First-principles data

crystal  system  theory  remark  result
dimerized Si(100)-(2×1) with one terminal Si-H bond per dimer atom  etch step F2(g) → F (on a further Si) + F (on the site's own Sn and its neighbour Si), with the surface's Sn-Si parted (the first reaction of F2 near the Sn-Si back bond of (*Si)2(*SiH)SnH; Sn in place of the reacting Si atom), 1.18 nm² cell  r2SCAN+rVV10  its k-points omit Γ, so the gap may be too wide  HOMO level of the slab before the etch step (E_vac = 0) -5.16 eV; slab LUMO energy vs. vacuum before the reaction step -3.50 eV
amorphous SiO2 with 1.4 free OH per nm²  etch step (*O)SiF3 + HF(g) → *OH + SiF4(g) (HF breaking the last Si-O back bond; once the site has reacted with 2 HF), at the Si that starts bonded to F at 1.56, F at 1.57, F at 1.58 and O at 1.59 Å, whose 1.59 Å bond breaks, 1.45 nm² cell  r2SCAN+rVV10  one patch of a glass that a learned potential made; one site of one small amorphous model; the surface is metastable, as it has a lower form  HOMO level of the slab before the etch step (E_vac = 0) -8.30 eV; slab LUMO energy vs. vacuum before the reaction step -2.38 eV; slab HOMO energy vs. vacuum after reaction, with any gas-phase product removed -8.01 eV; lowest unoccupied energy level of the slab relative to vacuum after the reaction step and removal of any gaseous product -2.01 eV
clean β-Si₃N₄(101̄0) surface  etch step HBr(g) → Br (on 1 Si) + H (on 1 N) (HBr splitting its H-Br bond, starting over Si and N), 1.32 nm² cell  r2SCAN+rVV10  -  HOMO level of the slab before the etch step (E_vac = 0) -5.13 eV; slab LUMO energy vs. vacuum before the reaction step -3.27 eV; μ_⊥(TS) − μ_⊥(initial surface) per cell, positive toward the vacuum 0.39 e Å